1. Ta2W (space group Fmmm): vdW-DF-cx calculated band gap 0.00 eV
2. CsCl-type FeCo (110), d<sub>slab</sub> = 15.8 Å: LDA calculated band gap 0.00 eV; vs observed: bulk FeCo (phase not stated): band gap 0 eV (metallic, no gap)